DFT results

- CeNi₂P₂ (space group #139), (100) surface plane, 7.8 Å thick film: PBEsol+SOC surface energy 1.76 J m⁻²
- BaLaPd₂Ga₂ (space group #164), (112̄0) surface plane, 9.0 Å thick film: MACE-MPA-0 (machine-learned potential) surface energy 0.71 J m⁻²
- Pt7Sn3 (space group C2/m), (100) surface, 15.2 Å film: PBEsol surface energy 1.07 J m⁻²
- BaLaNO (space group #160), (112̄0) surface plane, 7.5 Å thick film: TM (remark: doubtful: it includes the strain energy of another functional's geometry) surface energy 0.90 J m⁻²
- Tl₂PtCl₅Br (space group #107), (100) surface plane, 6.9 Å thick film: LDA (remark: doubtful: it includes the strain energy of another functional's geometry) surface energy 0.15 J m⁻²
- WC-type TaN, (112̄0) surface plane, 8.8 Å thick film: PBEsol surface energy 3.47 J m⁻²
- SrCa₃Zn (space group #8), (010) surface plane, 8.2 Å thick film: PBEsol surface energy 0.57 J m⁻²
- Ru3Pt2Ni (space group P3m1), (11-20) surface, 5.4 Å film: HISS (remark: doubtful: it includes the strain energy of another functional's geometry) surface energy 2.75 J m⁻²